{"formula": "Co₂NiGe₂", "sg": "R3m, rhombohedral", "case": "under uniaxial strain of +1.6% in the [112̄0] direction", "xc": "LDA", "density of states within about 0.2 eV of the Fermi energy [states/eV per atom]": 0.487, "strain-induced change in total energy [meV atom⁻¹]": 1.649, "tension-positive uniaxial stress [GPa]": 2.474}
{"formula": "RuCoNiAl₃", "sg": "P4mm, tetragonal", "case": "+2% biaxial strain in (110), no Poisson relaxation", "xc": "MACE-MPA-0 (machine-learned potential)", "min. optical phonon freq. at Γ (imag. as negative) [1/cm]": 107.6}
{"formula": "HfTiPd", "sg": "P4/nmm", "xc": "HISS+SOC", "density of states within about 0.2 eV of the Fermi energy [states/eV per atom]": 0.514}
{"formula": "ordered Hf₀.₅Ti₀.₅Te₂", "sg": "Imm2, orthorhombic", "xc": "r2SCAN", "remark": "doubtful: the cell's symmetry or starting geometry may have kept it from a lower structure", "average nearest-neighbour interatomic distance [Å]": 2.791}
{"formula": "Y₂Ru₂Zn", "sg": "Immm, orthorhombic", "case": "strained +2.4% in shear between [010] and [100]", "xc": "LDA", "density of states within about 0.2 eV of the Fermi energy [states/eV per atom]": 0.804, "strain-induced change in total energy [meV atom⁻¹]": 1.524, "shearing stress (τ) [GPa]": 1.115}
{"formula": "TaIrRuAl", "sg": "R3m, rhombohedral", "xc": "PBEsol", "density of states within about 0.4 eV of the Fermi energy [states/eV per atom]": 0.897, "max. Γ phonon freq. (computed cell) [1/cm]": 303.5}
{"formula": "SrAl₂Zn₂Ga₂", "sg": "R3̄m, rhombohedral", "xc": "PBEsol", "density of states within about 0.2 eV of the Fermi energy [states/eV per atom]": 0.335}
{"formula": "CaAuAs", "sg": "I4₁md, tetragonal", "xc": "HSE06", "calculated VBM–CBM gap [eV]": 0.00}
{"formula": "AgMnInSe₃", "sg": "P1, triclinic", "xc": "HSE06", "remark": "doubtful", "harmonic average of the effective mass of holes over crystal directions [m_0]": 0.878}
{"formula": "ordered Hf₀.₅Zr₁.₅Hg", "sg": "P4mm, tetragonal", "xc": "MS-B86bl", "cell volume per atom [Å3/atom]": 22.1}
{"formula": "Hf2Mo", "sg": "I4/mmm", "case": "on the lattice of Ti2Mo", "xc": "HSE06", "min. optical phonon freq. at Γ (imag. as negative) [1/cm]": 87.42}
{"formula": "ordered W₁.₅Mo₀.₅Ru", "sg": "Cmmm, orthorhombic", "case": "fixed Nb₃MoRu₂ cell", "xc": "r2SCAN", "average nearest-neighbour interatomic distance [Å]": 2.689, "average first-shell bond length around the W site [Å]": 2.830}
{"formula": "BiGaSb₂S₆", "sg": "R3m, rhombohedral", "xc": "r2SCAN+D3(BJ)", "electron effective mass [m_0]": 0.33}
{"formula": "ordered WS₀.₇₅Se₁.₂₅", "sg": "P3m1, trigonal", "xc": "PET-OMAD-S+D3(BJ) (machine-learned potential)", "cell volume per atom [Å3/atom]": 17.9}
{"formula": "ordered CdS₀.₄Se₀.₆", "sg": "R3m, rhombohedral", "case": "(0001) in-plane biaxial strain of -0.5%", "xc": "PET-OMat-S (machine-learned potential)", "remark": "without LO-TO splitting", "top zone-centre optical mode [1/cm]": 274}
{"formula": "ordered Ge₀.₁₂₅Si₀.₈₇₅", "sg": "P3m1, trigonal", "case": "-1.5% biaxial strain in (101̄0), no Poisson relaxation", "xc": "r2SCAN", "average nearest-neighbour interatomic distance [Å]": 2.335, "distance from germanium to the closest atom in its first coordination shell [Å]": 2.350, "longest Ge bond length in the first coordination shell [Å]": 2.380}